## Ni-Cu-Al compound NiCu$_{3}$Al$_{7}$ [R3m]
DFT-r2SCAN results
formation energy per atom: -0.30 eV atom⁻¹

## IrB (iridium monoboride) [Cmcm]
DFT-r2SCAN results
formation energy per atom: -0.09 eV atom⁻¹

## rock-salt silver chloride
DFT-r2SCAN results
formation energy per atom: -0.64 eV atom⁻¹
experimental value: formation enthalpy = -127 kJ/mol (cubic, 298 K)

## PbBiO(PO$_{4}$) [P$\bar{1}$]
DFT-r2SCAN results
formation energy per atom: -1.93 eV atom⁻¹